Simulation summary

At the DFT (r2SCAN) level, ScGa4N5 (space group I-4m2, tetragonal) shows a directionally averaged hole effective mass (harmonic mean) of 0.737 m₀.
According to LAK, Ga4InSb5 (space group Imm2, orthorhombic) has a directionally averaged hole effective mass (harmonic mean) of 0.077 m₀.
According to DFT (PBEsol), Be3CdSe2Te2 (space group R3m) has a directionally averaged hole effective mass (harmonic mean) of 0.345 m₀, a Voigt–Reuss–Hill shear modulus of 31.78 GPa, a modulus of elasticity (Hill average) of 81.06 GPa, a C11 of 102.9 GPa and a C12 of 35.39 GPa.
According to DFT (PBEsol), ScAg2InO4 (space group P-3m1, trigonal) (remark: doubtful) has a directionally averaged hole effective mass (harmonic mean) of 0.694 m₀.
According to r2SCAN+rVV10, MgZnIn4O8 (space group F-43m, cubic) (remark: doubtful) has a directionally averaged hole effective mass (harmonic mean) of 1.637 m₀.
At the DFT (r2SCAN) level, B4AsP3 (space group Cm, monoclinic) shows a directionally averaged hole effective mass (harmonic mean) of 0.332 m₀, a Voigt–Reuss–Hill shear modulus of 164.9 GPa, a modulus of elasticity (Hill average) of 370.2 GPa, a highest Gamma-point phonon wavenumber of the calculated cell of 792.8 cm⁻¹, a mixing energy relative to BP and BAs in the P63mc structure of 13.67 meV per atom and a Poisson's ratio νH in the Hill approximation of 0.122.
According to DFT (r2SCAN), Cd3HgZn2Se6 (space group P1, triclinic) has a directionally averaged hole effective mass (harmonic mean) of 0.209 m₀, a highest Gamma-point phonon wavenumber of the calculated cell of 209.4 cm⁻¹ and a mixing energy relative to Cd2ZnSe3 and Hg2ZnSe3 in the Imm2 structure of 0.740 meV per atom.
According to rev-vdW-DF2, Cs2SnSb2 (space group Ibam) has a directionally averaged hole effective mass (harmonic mean) of 0.704 m₀.
According to DFT (r2SCAN), NaICl2 (space group P63/mmc, hexagonal) has a directionally averaged hole effective mass (harmonic mean) of 1.240 m₀.
According to DFT (r2SCAN), In2GaAl3N6 (space group P3m1, trigonal) has a directionally averaged hole effective mass (harmonic mean) of 0.708 m₀.
At the HISS level, Li2GeSSe2 (space group Cmc21, orthorhombic) (remark: doubtful) shows a directionally averaged hole effective mass (harmonic mean) of 0.633 m₀.
At the MGGAC level, CuAgV2O6 (space group R3) (remark: doubtful) shows a directionally averaged hole effective mass (harmonic mean) of 3.554 m₀.